First-principles data

| Formula | Case | Theory | Remark | Result |
|---|---|---|---|---|
| a-InGaZnO4 obtained at a quenching rate of 3 K ps⁻¹ | 12 O atoms (those within 4 Å of the defect) at an O vacancy holding one H (charge +1; as H on metal; the missing O was bonded to 2 In, 1 Ga and 1 Zn; nearest metals Ga at 1.6 Å, Zn at 2.0 Å, In at 2.2 Å, In at 2.6 Å and Zn at 3.3 Å) | r2SCAN meta-GGA | not checked against measurements; a learned potential made the glass; without the cell's charged background, about 0.2 eV higher per unit of positive charge | average O 1s XPS binding-energy shift (initial-state approximation, referenced to the same atoms without the defect) 0.20 eV |
| amorphous HfO2/amorphous In2O3 heterostructure | model's 20 O atoms bonded to four Hf in the amorphous HfO2 in a stack | PBEsol on HSE06 geometries | atoms' shifts narrowly missed their lab check; one small model of the interface; includes this model's interface dipole | average initial-state O 1s core-level shift relative to the mean binding energy inside the amorphous In2O3 -0.18 eV; lowest value of the initial-state O 1s core-level shift (CLS) with the mean line inside the a-In2O3 layer taken as zero -0.59 eV; highest O 1s core-level BE shift excluding final-state effects, referenced to the mean line inside the amorphous In2O3 0.24 eV |
| a-In–Ga–Zn–O with cation ratio In:Ga:Zn = 2:3:1 | 11 O atoms (those within 4 Å of the defect) at an O vacancy (charge +2; the missing O was bonded to 1 In, 1 Ga and 1 Zn; nearest metals In at 2.8 Å, Zn at 2.9 Å, Ga at 3.1 Å, In at 3.3 Å and Ga at 3.5 Å) | r2SCAN meta-GGA | not checked against measurements; a learned potential made the glass; includes a lasting rearrangement of the glass; without the cell's charged background, about 0.2 eV higher per unit of positive charge | average O 1s XPS binding-energy shift (initial-state approximation, referenced to the same atoms without the defect) 0.21 eV |
| amorphous Al2O3 between TiN(001) electrodes | model's 2 O atoms bonded to two Al in the amorphous Al2O3 in a stack | PBEsol on r2SCAN geometries | atoms' shifts narrowly missed their lab check; one small model of the interface; the stack has a lower, rebuilt form; the shift's zero is unsure by a few tenths of an eV | mean O 1s binding energy shift in the initial-state approximation, relative to the average binding energy in amorphous Al2O3 at 3–5.5 Å from the metal -0.85 eV; min. initial-state O 1s BE shift vs. the mean BE in a-Al2O3, 3–5.5 Å from the metal -0.97 eV; highest O 1s binding energy shift in the initial-state approximation, relative to the average binding energy in amorphous Al2O3 at 3–5.5 Å from the metal -0.73 eV |